Calculated properties

Interstitial C paired with Ag substituting for Cu in copper in Fm-3m (108-atom host supercell) was studied in PBEsol on rescaled r2SCAN geometries (remark: not checked against measurements; only an order of magnitude, with no vibrational entropy), where its log10 of the equilibrium pairing constant (the pairs' concentration over the product of the lone atoms', all per host atom, in dilute solution at 100 °C) equals 2.1 and its log10 of the equilibrium pairing constant (the pairs' concentration over the product of the lone atoms', all per host atom, in dilute solution at 400 °C) equals 1.8.